Calculated properties

[r2SCAN meta-GGA] Ag1 Ba2 Hf1 Li1 S5 [P-1] (remark: doubtful: it includes the strain energy of another functional's geometry): mixing energy relative to Ba2Li2HfS5 and Ba2Ag2HfS5 in the C2/m structure = 2.641 meV per atom